First-principles data

Q: What does WC give for the neutral silicon vacancy in tetragonal ordered Ge0.8Si0.2 in No. 141 (Si-rich environment, 50 atoms per supercell) (remark: doubtful: it includes the strain energy of another functional's geometry)?
A: The formation enthalpy is 2.41 eV.